DFT results

crystal & system & functional & remark & result \\
\hline
SiH3(NiPr2) adsorbed on Mo(110), with half a layer of O in threefold hollows (2×1) & coverage 0.89 per nm², intact & r²SCAN+rVV10 & at best metastable, as a reacted form is lower in r2SCAN+rVV10 & shortest interfacial H-Mo bond, adsorbate H to substrate Mo 1.93 Å; largest Δd(Si-H) on adsorption 0.108 Å; largest Δd(Si-N) on adsorption -0.020 Å \\
adsorbed H atom on Si-terminated tetragonal MoSi$_2$(112) in the presence of preadsorbed F (14.5 atoms nm⁻²) & 1.24 nm² surface supercell & rev-vdW-DF2 & the surface itself rearranges; the layer has a lower arrangement that the search missed; may include a further rebuilding of the surface & nearest-neighbour H_ads–Mo_surf distance 1.75 Å; nearest-neighbour H_ads–Si_surf distance 1.83 Å \\